Calculated properties

orthorhombic VTa2NbO8 (No. 35) by LDA => net magnetic moment μ 0.2 μB/atom
anatase-type ZrO2 by PBEsol => ΔHf -3.5 eV per atom [expt.: ZrO2 (monoclinic, P21/c): formation enthalpy -258.5 kcal/mol (298 K)]
zinc-blende Sn0.5Ge0.5 by PET-OMAD-S (machine-learned potential) => bulk modulus 49 GPa
rhombohedral ordered Ca0.25Ba0.75O2 (No. 148) by PBE => harmonic mean of the directional hole effective masses 1.357 mₑ
orthorhombic ordered Nb0.5Ta0.5 (No. 65) by PBE => electronic density of states near the Fermi level (within about 0.2 eV) 1.382 states/eV per atom, mean magnitude of the group velocity on the Fermi surface 5.433 10⁵ m/s
tetragonal LaLuAl2O6 (No. 121), under 6 GPa pressure by HSE06@PBE => calculated direct band gap 5.650 eV
cubic Co4N (No. 221) by PBEsol => frequency of the lowest Γ-point optical mode (negative values denote imaginary frequencies) 107.2 1/cm
wurtzite ZnSe (No. 186), under biaxial strain of +2.4% in the (10-10) plane by PBE => elastic strain energy 8.374 meV/atom, average in-plane stress (σxx + σyy)/2 (tensile > 0) 2.401 GPa
cubic Cu3Si4O12 (No. 204) by PBEsol => average volume per atom 8 A^3/atom
orthorhombic Ag2NiSn (No. 25), under biaxial strain of +1.5% in the (001) plane by PBEsol => lattice parameter along the a axis 4.611 angstrom, b-axis length 5.992 angstrom, unit-cell edge length c 4.722 angstrom, mass density 10.01 g/cm³, average nearest-neighbour interatomic distance 2.759 angstrom, shortest Ni–neighbor distance in the first coordination shell 2.786 angstrom
GaAlB2N4 (Cm), +2.4% biaxial strain in the (001) plane by PBEsol => harmonic mean of the directional hole effective masses 0.661 mₑ, elastic strain energy 14.44 meV/atom, average in-plane stress (σxx + σyy)/2 (tensile > 0) 11.44 GPa
tetragonal ordered In0.25Ga0.25Al0.5Sb (No. 115) by RPBE => ΔHf -0.2 eV per atom
L12 ScPt3 by PET-OMat-S (machine-learned potential) (remark: without LO-TO splitting) => highest optical phonon frequency at Γ 220 1/cm
monoclinic ordered Sc0.6In0.2Al0.2N (No. 8) by PBEsol => average electron effective mass 0.45 mₑ
rhombohedral Al4NP2As (No. 160) by PET-MAD-S 1.6 (machine-learned potential) (remark: without LO-TO splitting) => highest optical phonon frequency at Γ 705 1/cm
rhombohedral Al6C3As2 (No. 166) by PBE => electronic density of states near the Fermi level (within about 0.4 eV) 0.134 states/eV per atom
monoclinic ordered Sn0.5Si0.5O2 (No. 5) by PBE => average volume per atom 18 A^3/atom
rhombohedral Mn2NiNbO6 (No. 146) by MACE-MPA-0 (machine-learned potential) (remark: not the ground state; without LO-TO splitting) => highest optical phonon frequency at Γ 664 1/cm
hexagonal ordered W0.5Mo0.5Se2 (No. 187), under biaxial strain of +0.75% in the (0001) plane by PBE+D3(BJ) (remark: without LO-TO splitting) => highest optical phonon frequency at Γ 347 1/cm
monoclinic HfNbIr2O8 (No. 12) by MACE-MPA-0 (machine-learned potential) => average volume per atom 12 A^3/atom
hexagonal HfSiC2 (No. 186), under biaxial strain of -2.25% in the (0001) plane by PBE => calculated band gap 0.7 eV
rhombohedral ordered Ta1.5Nb1.5Pb (No. 155) by PBE => electronic density of states near the Fermi level (within about 0.2 eV) 1.228 states/eV per atom
tetragonal CoPtPdNi (No. 99) by SCAN => net magnetic moment μ 0.9 μB/atom
monoclinic ordered Ge0.5Si0.5O2 (No. 3) by r2SCAN => average electron effective mass 0.51 mₑ
BeZn2S2Se (Imm2) by PET-MAD-S 1.6 (machine-learned potential) => frequency of the lowest Γ-point optical mode (negative values denote imaginary frequencies) 97.06 1/cm
tetragonal HfNi2Si2 (No. 139), under biaxial strain of +3% in the (100) plane by PBEsol => average volume per atom 14 A^3/atom
Ni (Fm-3m) by PBE => bulk modulus 196 GPa [expt.: bulk modulus 190 GPa (polycrystal, 300 K)]
NaScHf2O6 (I-42m), at 4 GPa by optB86b-vdW (remark: doubtful) => average electron effective mass 4.12 mₑ
Ta3V7Si6 (P-62m) by PBE => lattice parameter along the a axis 7.286 angstrom, unit-cell edge length c 4.899 angstrom
monoclinic ordered Hf0.5Zr0.5GeO4 (No. 3) by GW (G₀W₀@PBE) => calculated direct band gap 5.592 eV
tetragonal MgMnO3 (No. 140) by RPBE => net magnetic moment μ 0.0 μB/atom
rhombohedral ordered InP0.5As0.5 (No. 160) by PBE+D3(BJ) (remark: without LO-TO splitting) => highest optical phonon frequency at Γ 304 1/cm